Computed values

gas-phase reaction TaCl3(OiPr)2 → TaCl2(OiPr)2 + Cl
functional: PBE0-D3(BJ)
interatomic distance from tantalum to the chlorine atom of the leaving ligand in the reactant: 2.386 Å
total Wiberg-Mayer bond order to the dissociating ligand: 0.76
relaxed stretching force constant of the bond being broken: 166 N/m
q_Bader(LG), reactant (LG = leaving group): -0.63 e
vertical bond dissociation energy, electronic energy only: 503 kJ mol⁻¹

isolated neutral Ne–Ge diatomic system, CM-frame energies, classical scattering off the repulsive wall of the lowest electronic state found
functional: scalar-relativistic CCSD(T)
remark: not checked against measurements; less sure, as one determinant describes the pair poorly
transport cross section at 300 eV: 1.63 Å²
transport cross section at 1000 eV: 0.768 Å²
transport cross section at 3000 eV: 0.348 Å²

the aqueous cleavage of the Ge-O bond of GeH3-OH by HF with H3O⁺, 3 further explicit waters, etchant at 1 mol/L, its parts already together, associative path
functional: r2SCAN-D4/SMD//B3LYP-D4
remark: this method missed its lab check; the change with temperature is unreliable; rough, as its top isn't a saddle
common logarithm of the transition-state theory (TST) rate per bond per second with 1 molar pre-associated etchant at 80 °C: 9.4

Ta (tantalum metal) [No. 229], equitriaxial tensile stress state
functional: r2SCAN
remark: past the first instability in r2SCAN
relative volume change at 8% mean linear strain: 26.0 %
relative volume change at 10% mean linear strain: 33.1 %
relative volume change at 12% mean linear strain: 40.5 %
relative volume change at 14% mean linear strain: 48.2 %
relative volume change at 16% mean linear strain: 56.1 %
relative volume change at 18% mean linear strain: 64.3 %

amorphous SiO2 with a surface OH density of 4.1 nm⁻², C atom (in a molecule with no bond to the surface; bonded to 2 O and C) of intact adsorbed acetic acid, at a coverage of 0.69/nm²
functional: r2SCAN ΔSCF on r2SCAN+rVV10 geometries
remark: not checked against measurements; one small patch, and a learned potential made the glass; the surface is metastable, as it has a lower form
ΔEB(C 1s) relative to C coordinated by 2 O and one C in AcOH gas: 0.07 eV
initial-state contribution to the C 1s core-level shift relative to C bonded to 2 O and C in gas-phase AcOH: 1.07 eV
final-state contribution to the C 1s core-level shift relative to C bonded to 2 O and C in gas-phase AcOH: -1.00 eV

the first intermediate in the aqueous cleavage of the Si-N bond of Si(OSiH3)2(NH2)-NHSiH3 (a cluster model of silicon oxynitride) by acid hydrolysis with H3O⁺, 3 further explicit waters, etchant at 1 mol/L, associative path; at this point: adduct
functional: ωB97M-V/SMD//B3LYP-D4
Si(central)–N(leaving) Wiberg index: 0.76
intrinsic atomic orbital partial charge on the central silicon atom: 1.82 e
leaving-nitrogen IAO charge: -1.17 e

otherwise H-passivated Si(001)-2×1 surface, reaction SiHCl3(g) → SiHCl2* + Cl* (dissociative adsorption; SiHCl2 goes to the Sn atom and Cl to the Si atom) at the two atoms of one dimer (bare Si and bare Sn), 2.36 nm² surface cell
functional: r2SCAN+rVV10
d(Si–Sn) at the TS (bond formed): 3.04 Å
d(Cl–Si) at the TS (bond formed): 2.30 Å
d(Si–Cl) at the TS (bond cleaved): 2.27 Å
lower bound on the imaginary vibrational wavenumber of the transition state: 91 1/cm

rutile titania, Mg_Ti defect, charge -1, spin 1/2, about Cs symmetry, nucleus: O with 3 Ti at 1.93 to 1.99 Å, 2.72 Å from the atom with the most spin, mean of 2 alike
functional: r2SCAN on HSE06 geometries
remark: this charge is never the stable one
CQ(¹⁷O): 1.49 MHz
integrated spin magnetization in the atom's Voronoi volume: 0.040 electrons

an isolated pair of neutral Al and Se atoms, lowest electronic state found, relative to the separate atoms
functional: scalar-relativistic LDA
remark: not checked against measurements
pair potential V(r) at r = 1.2 Å: 31.61 eV
pair potential V(r) at r = 1.3 Å: 19.84 eV
pair potential V(r) at r = 1.4 Å: 11.46 eV
pair potential V(r) at r = 1.5 Å: 5.570 eV
pair potential V(r) at r = 1.6 Å: 1.533 eV
pair potential V(r) at r = 1.8 Å: -2.851 eV

glassy InGaZnO4, In atom (neighbours O at 2.06, 2.12, 2.13 and 2.19 Å; H at 1.86 Å; nearest metal In at 3.16 Å; 1.86 Å from the defect) at interstitial H (charge -1; as H on metal; nearest metals In at 1.9 Å, In at 2.2 Å, Ga at 2.6 Å, Ga at 2.6 Å and Zn at 2.8 Å)
functional: LAK on r2SCAN geometries
remark: such values missed their lab check, which had only other elements; a learned potential made the glass; usually not the lowest form at this charge
nuclear quadrupole interaction constant C_Q(¹¹⁵In): -188 MHz
EFG tensor asymmetry: 0.78

rutile stannic oxide [No. 136], Li_Sn defect, direction-averaged, q = -3, n_def = 1e20 cm⁻³, carrier-phonon scattering not included
functional: r2SCAN + T-matrix and Boltzmann transport
remark: this method missed its lab check on dopants that give free carriers; the defect's scattering is probably a little low
300 K lattice thermal conductivity with phonon MFPs boundary-limited to 20 nm: 9.11 W/m-K
300 K lattice thermal conductivity with phonon MFPs boundary-limited to 100 nm: 15.3 W/m-K
300 K lattice thermal conductivity with phonon MFPs boundary-limited to 1000 nm: 23.2 W/m-K

WSi2 (tungsten silicide) [No. 139], diffusion of interstitial tin
functional: RPBE on r2SCAN geometries
remark: not checked against measurements; a lower, disordered structure isn't counted
migration barrier within the (001) plane: 2.27 eV
upper-bound activation energy for migration in three dimensions: 3.46 eV